Crystal  Symmetry  System  Method  Remark  Result
zinc-blende Ge₀.₅Si₀.₅  -  point defect Fe_Ge, in the growth that favours it most  r²SCAN with HSE06 band edges  further charges may be stable  defect formation energy ΔHD,q (q = 0, EF = EV) 3.12 eV; defect formation energy ΔHD,q (q = -1, EF = EV) 3.60 eV; defect formation energy ΔHD,q (q = -2, EF = EV) 4.60 eV; defect formation energy ΔHD,q (q = -3, EF = EV) 6.08 eV
SrTiO3  Imma  Sr vacancy, in the growth that favours it most  r²SCAN with HSE06 band edges  By its imaginary polar vibration the perfect crystal would distort at 0 K, and these numbers are for the undistorted form  defect formation energy ΔHD,q (q = +2, EF = EV) 2.68 eV; defect formation energy ΔHD,q (q = 0, EF = EV) 3.81 eV; defect formation energy ΔHD,q (q = -2, EF = EV) 4.58 eV